| compound | space group | case | functional | remark | average volume per atom [Å³/atom] |
|---|---|---|---|---|---|
| tetragonal CaCdYZn | P4mm | - | SOGGA | - | 24 |
| Ge3C | P-4m2 | - | optB88-vdW | - | 18 |
| tetragonal Sr2ZnTe2F2 | P-4m2 | +2.4% biaxial strain parallel to (100) | DFT (LDA) | - | 23 |
| MgZn3S2Te2 | Pm | - | DFT-PBEsol | - | 24 |
| trigonal BaLaPd2P2 | P-3m1 | under an applied pressure of 1.5 GPa | DFT-HSE06 | - | 22 |
| NbS2 | P63/mmc | - | GFN1-xTB (tight binding) | doubtful: it relaxed to a cell whose proportions differ from the given one's by over 8% | 15 |
| LaPt2Ge2 | I4/mmm | - | r2SCAN+SOC | - | 20 |
| HfZr2VN4 | P2/m | - | DFT-PBEsol | - | 11 |
| tetragonal SrZn2GaGe | I4mm | - | DFT-HSE06 | - | 20 |
| tetragonal ordered AlAs0.5P0.5 | P-4m2 | - | PET-OMat-S (machine-learned potential) | - | 22 |
| Zn4SSe2Te | Pmm2 | - | MACE-MPA-0 (machine-learned potential) | - | 24 |
| OsOI2 | Immm | - | DFT (LDA) | - | 23 |